Computed values

gas-phase formation of TaHCl4 and SiH3SiH2Cl from TaCl5 and Si2H6 via ligand exchange
functional: ωB97X-D3(BJ)
Ta-H distance (new bond, first product): 1.73 Å
Mayer bond order of the new Ta-H bond in the first product: 0.96
Hirshfeld charge of Ta in the first product: 0.58 e
Si-Cl distance (new bond, second product): 2.06 Å
Si–Cl Mayer bond order in the second product (new bond): 1.11
Si Hirshfeld charge (reaction site, product 2): 0.25 e

gas-phase formation of TaHCl4 and AlH2Cl from TaCl5 and AlH3 via ligand exchange
functional: ωB97X-D3(BJ)
Ta-H distance (new bond, first product): 1.73 Å
Mayer bond order of the new Ta-H bond in the first product: 0.96
Hirshfeld charge of Ta in the first product: 0.58 e
Al-Cl distance (new bond, second product): 2.10 Å
Al–Cl Mayer bond order in the second product (new bond): 1.18
partial atomic charge of aluminum in the second product (Hirshfeld method): 0.52 e

gaseous TaHCl4⁺, doublet, cation of: tetrachlorohydridotantalum
functional: ωB97X-D3(BJ)
internuclear separation R(Ta–H): 2.343 Å
shortest centre–ligand Ta–Cl bond distance: 2.206 Å
longest center-to-ligand Ta–Cl distance: 2.213 Å
smallest Cl–Ta–Cl bond angle: 105 degrees
widest Cl–Ta–Cl angle: 113 degrees
Cl-Ta-H bond angle (min.): 74 degrees

gaseous TaH2F3⁻, doublet, anion of: trifluorodihydridotantalum
functional: ωB97X-D3(BJ)
distance between the central Ta atom and a coordinating H atom: 1.808 Å
shortest centre–ligand Ta–F bond distance: 1.915 Å
longest center-to-ligand Ta–F distance: 1.987 Å
smallest F–Ta–F bond angle: 87 degrees
widest F–Ta–F angle: 174 degrees
F-Ta-H bond angle (min.): 92 degrees

gas-phase formation of TaH(CH3)2Cl2 and AlH2(CH3) from Ta(CH3)3Cl2 and AlH3 via ligand exchange
functional: ωB97X-D3(BJ)
Ta-H distance (new bond, first product): 1.75 Å
Mayer bond order of the new Ta-H bond in the first product: 0.98
Hirshfeld charge of Ta in the first product: 0.63 e
Al-C distance (new bond, second product): 1.95 Å
Al–C Mayer bond order in the second product (new bond): 1.07
partial atomic charge of aluminum in the second product (Hirshfeld method): 0.52 e